{"formula": "GeS2 in the amorphous state", "case": "reaction Ge-S + H2 → Ge-H + H-S of one molecule with one Ge-S bond, encounter complex before reaction at one 2.33 Å bond selected for a low-lying TS, attacked Ge centre with 4 S ligands, departing S linked to 3 Ge at 76° and 81° to that bond", "xc": "r²SCAN+rVV10", "remark": "a learned potential made the glass", "d(Ge–S) between the attacked and leaving atoms [Å]": 2.34, "Ge–H distance (attacked atom to the molecule's attacking atom) [Å]": 4.62, "distance d(H–H) between the molecule's attacking atom and the atom being transferred [Å]": 0.75, "separation between the departing sulfur and the hydrogen being transferred [Å]": 3.15}